Task: estimate the DFT-PBEsol result for Li2BiPF12 [P-1].
Answer: lowest optical phonon at the zone centre (negative if imaginary) 68.54 cm⁻¹

Task: estimate the PET-OMat-S (machine-learned potential) result for WZ indium monophosphide (+4.5% [0001] uniaxial strain, lateral dimensions fixed).
Answer: lowest optical phonon at the zone centre (negative if imaginary) 56.34 cm⁻¹

Q: What does PBEsol+D3(BJ) give for Be2 C1 Ca1 S1 [P3m1] (biaxial ε∥ = +3.6%, (0001) plane) (remark: doubtful)?
A: The lowest optical phonon at the zone centre (negative if imaginary) is 185.3 cm⁻¹.

Task: estimate the DFT (LDA) result for potassium metaniobate [P4mm] (biaxial ε∥ = +1.5%, (001) plane).
Answer: lowest optical phonon at the zone centre (negative if imaginary) -207.8 cm⁻¹, mean electronic relative permittivity 6.323, long-wavelength refractive index (mean over directions) 2.514 and birefringence (extraordinary less ordinary index) -0.078
Experimentally, unstrained KNbO3 (Amm2) has an electronic permittivity of 4.5 (single crystal, at 1060 nm, square of refractive index at 1.06 um) and a size of the birefringence of 0.1478 (single crystal). Experimentally, unstrained KNbO3 (amorphous) has a refractive index of 2.119 (barrier layer amorphised by He ion implantation, waveguide mode profiling).

Q: What does PET-OMat-S (machine-learned potential) give for ThCoZn4 [Cmcm]?
A: The lowest optical phonon at the zone centre (negative if imaginary) is 37.76 cm⁻¹.

Task: estimate the Tersoff (force field) result for quartz (silicon(IV) oxide) [P3_121].
Answer: lowest optical phonon at the zone centre (negative if imaginary) 141.0 cm⁻¹

Q: What does PET-MAD-S 1.6+D3(BJ) (machine-learned potential) give for zinc-blende CdTe [F-43m] (+3% biaxial strain in the (111) plane)?
A: The lowest optical phonon at the zone centre (negative if imaginary) is 129.5 cm⁻¹.

Q: What does PET-OMat-S (machine-learned potential) give for As2 Ta1 W1 [Pmm2] (biaxial ε∥ = -3.6%, (100) plane)?
A: The lowest optical phonon at the zone centre (negative if imaginary) is 73.64 cm⁻¹.

Q: What does PET-OMat-S (machine-learned potential) give for hcp elemental rhodium (at 1.5 GPa)?
A: The lowest optical phonon at the zone centre (negative if imaginary) is 131.1 cm⁻¹.

Q: What does SevenNet-l3i5 (machine-learned potential) give for ordered PtGe0.375Si0.625 [Pm]?
A: The lowest optical phonon at the zone centre (negative if imaginary) is -30.01 cm⁻¹.

Q: What does DFT-r2SCAN give for ordered Al0.25In0.5Ga0.25As [P-42m] (+0.8% uniaxial strain parallel to [001])?
A: The lowest optical phonon at the zone centre (negative if imaginary) is 56.67 cm⁻¹.

Task: estimate the PET-MAD-S 1.6 (machine-learned potential) result for H4 Hf1 Sc1 [R-3m].
Answer: lowest optical phonon at the zone centre (negative if imaginary) 171.9 cm⁻¹

Task: estimate the DFT-PBEsol result for titanium orthosilicate [F-43m].
Answer: lowest optical phonon at the zone centre (negative if imaginary) 17.18 cm⁻¹, mean electronic relative permittivity 2.597, long-wavelength refractive index (mean over directions) 1.612 and birefringence (extraordinary less ordinary index) 0.000

Task: estimate the DFT-PBEsol result for Ag3 Sb1 [Pmm2].
Answer: lowest optical phonon at the zone centre (negative if imaginary) 60.64 cm⁻¹

Task: estimate the PET-OMAD-S+D3(BJ) (machine-learned potential) result for MoSeTe [P-3m1] (-1.2% biaxial strain in the (0001) plane).
Answer: lowest optical phonon at the zone centre (negative if imaginary) 32.74 cm⁻¹

Q: What does DFT-PBEsol give for β-LiAl [Fd-3m] (+0.75% biaxial strain in the (001) plane)?
A: The lowest optical phonon at the zone centre (negative if imaginary) is 267.9 cm⁻¹.

Task: estimate the CHGNet 0.3.0 (machine-learned potential) result for hexagonal diamond Si [P63/mmc] (+2.4% uniaxial strain along [1-100], other dimensions held).
Answer: lowest optical phonon at the zone centre (negative if imaginary) 135.2 cm⁻¹

Task: estimate the PET-OMat-S (machine-learned potential) result for OsSb2 [Pnnm] (+2% uniaxial strain along [100]).
Answer: lowest optical phonon at the zone centre (negative if imaginary) 86.81 cm⁻¹

Task: estimate the MACE-MPA-0 (machine-learned potential) result for Zn2TiSnO6 [C2/m].
Answer: lowest optical phonon at the zone centre (negative if imaginary) -202.8 cm⁻¹

Task: estimate the DFT-PBE result for Ag3Cl2Br [P-6m2].
Answer: lowest optical phonon at the zone centre (negative if imaginary) -38.54 cm⁻¹

Task: estimate the SevenNet-0 (machine-learned potential) result for Sm2NbVO8 [I-4].
Answer: lowest optical phonon at the zone centre (negative if imaginary) 95.76 cm⁻¹

Task: estimate the MACE-MPA-0 (machine-learned potential) result for ordered Hf0.5Ti0.5Te2 [P-4m2].
Answer: lowest optical phonon at the zone centre (negative if imaginary) -44.22 cm⁻¹

Task: estimate the DFT-r2SCAN result for PtS [P42/mmc] (+0.75% biaxial strain in the (001) plane).
Answer: lowest optical phonon at the zone centre (negative if imaginary) 108.4 cm⁻¹

Q: What does PET-OMat-S (machine-learned potential) give for hafnium(IV) sulfide [Fd-3m]?
A: The lowest optical phonon at the zone centre (negative if imaginary) is 44.11 cm⁻¹.